Calculated properties

Calculations on Fe incorporated on the Si sublattice in quartz (O2Si) [P3221] (q = 0, S = 2, approximate C2 symmetry) with r2SCAN on HSE06 geometries yield a net spin on all the Fe atoms of 3.31 electrons, a net spin on all the O atoms of 0.63 electrons and a net spin on all the Si atoms of 0.06 electrons. Calculations on Fe incorporated on the Ga sublattice in GaInO4Zn [P2/m] (Ga and Zn arranged in rows, 0 charge state, total spin 5/2, symmetry close to Cs) with HSE yield a net spin on all the Fe atoms of 4.25 electrons, a net spin on all the Ga atoms of 0.01 electrons, a net spin on all the In atoms of 0.01 electrons, a net spin on all the O atoms of 0.70 electrons and a net spin on all the Zn atoms of 0.03 electrons. Calculations on Fe incorporated on the Hf sublattice in m-HfO2 (spin-5/2 center with charge +1 and roughly C1 symmetry) with PBEsol on HSE06 geometries (remark: not a gapped ground state in this method) yield a net spin on all the Fe atoms of 3.25 electrons, a net spin on all the Hf atoms of 0.01 electrons and a net spin on all the O atoms of 1.74 electrons. Calculations on an interstitial Fe atom in c-Si (charge state +1, total spin 3/2, approximate point group C3v) with DD-PBE0 on HSE06 geometries yield a net spin on all the Fe atoms of 2.52 electrons and a net spin on all the Si atoms of 0.48 electrons. With r2SCAN on HSE06 geometries, we obtain for Fe incorporated on the In sublattice in bixbyite In2O3 [Ia-3] (net charge +2, electron spin 3/2, host In site with 6 bonds to O averaging 2.18 Å, symmetry close to S6) a net spin on all the Fe atoms of 2.80 electrons, a net spin on all the In atoms of 0.04 electrons and a net spin on all the O atoms of 0.16 electrons. With r2SCAN on HSE06 geometries, we obtain for interstitial Fe in wurtzite GaN [P63mc] (charge +1, spin 3/2, about C3v symmetry) a net spin on all the Fe atoms of 2.72 electrons, a net spin on all the Ga atoms of 0.03 electrons and a net spin on all the N atoms of 0.25 electrons.